Q: What does BEEF-vdW give for the (110) surface of Hf3TaNi2 in Fmm2 (8.8 Å film)?
A: The density of states within about 0.2 eV of the Fermi energy is 1.048 states/eV per atom.

Task: estimate the PBEsol+SOC result for trigonal Mn-Fe compound MnFe in P-3m1, No. 164.
Answer: density of states within about 0.2 eV of the Fermi energy 1.200 states/eV per atom

Task: estimate the DFT-PBEsol result for a slab model of the (110) surface of Ca-Sc-Pd compound CaSc4Pd5 (thickness ≈ 9 Å, indices referred to the ordered cell).
Answer: density of states within about 0.2 eV of the Fermi energy 0.619 states/eV per atom

Q: What does vdW-DF-cx give for the (100) surface of Ga5Al7 in C2/m (19.7 Å film) (remark: doubtful)?
A: The density of states within about 0.2 eV of the Fermi energy is 0.384 states/eV per atom.

Task: estimate the DFT-HSE06 result for a (11-20) slab of rhombohedral Ba-Pd-Au compound BaPd2Au in R-3m, No. 166 (t_film = 6.9 Å).
Answer: density of states within about 0.2 eV of the Fermi energy 0.261 states/eV per atom

Q: What does DFT-HSE06 give for a (110) slab of tetragonal Nb-Mo compound Nb5Mo4 in I4/mmm, No. 139 (t_film = 20.4 Å)?
A: The density of states within about 0.2 eV of the Fermi energy is 0.668 states/eV per atom.

Q: What does DFT-PBEsol give for a slab model of the (111) surface of Ni6Zn2N (nickel zinc nitride) (thickness ≈ 12 Å, indices referred to the ordered cell, Co substituted for the outermost Ni)?
A: The density of states within about 0.2 eV of the Fermi energy is 0.873 states/eV per atom, the spin polarization near the Fermi level is -55.01 % and the max. atomic spin moment ms is 1.047 μB.

Task: estimate the DFT-HSE06 result for a (100) slab of monoclinic Ru-Co-Ni-Al compound Ru3Co3Ni2Al4 in P2/m, No. 10 (t_film = 18.2 Å).
Answer: density of states within about 0.2 eV of the Fermi energy 0.341 states/eV per atom, spin polarization near the Fermi level -3.71 % and max. atomic spin moment ms 1.774 μB

Task: estimate the MS0 result for a slab model of the (10-10) surface of ordered YPt2In0.5Al0.5 (≈8-Å-thick layer).
Answer: density of states within about 0.2 eV of the Fermi energy 0.465 states/eV per atom

Q: What does r²SCAN+rVV10 give for the (100) surface of TiPd3 in I4/mmm (7.7 Å film)?
A: The density of states within about 0.2 eV of the Fermi energy is 0.570 states/eV per atom.

Task: estimate the DFT-r2SCAN result for tetragonal Nb-W-Mo compound NbW3Mo2 in P4/mmm, No. 123.
Answer: density of states within about 0.2 eV of the Fermi energy 0.445 states/eV per atom

Task: estimate the DFT-HSE06 result for a (100) slab of monoclinic Mg-La-Co compound MgLa2Co2 in C2/m, No. 12 (t_film = 8.7 Å).
Answer: density of states within about 0.2 eV of the Fermi energy 0.476 states/eV per atom

Q: What does DFT-HSE06 give for tetragonal Ta-V-Fe compound TaV2Fe3 in P4/mmm, No. 123?
A: The density of states within about 0.2 eV of the Fermi energy is 0.187 states/eV per atom.

Task: estimate the PBEsol+SOC result for tetragonal Ho-Au compound HoAu2 in I4/mmm, No. 139 (remark: doubtful).
Answer: density of states within about 0.2 eV of the Fermi energy 1.375 states/eV per atom

Q: What does BEEF-vdW give for a (010) slab of monoclinic MoRuGe4 (molybdenum ruthenium germanide) in P21/m, No. 11 (t_film = 3.5 Å)?
A: The density of states within about 0.2 eV of the Fermi energy is 0.922 states/eV per atom.

Q: What does DFT-r2SCAN give for a slab model of the (101) surface of ScAgAs2 (scandium silver arsenide) (thickness ≈ 11 Å, indices referred to the ordered cell, Cd substituted for the outermost Ag) (remark: doubtful)?
A: The density of states within about 0.2 eV of the Fermi energy is 0.257 states/eV per atom.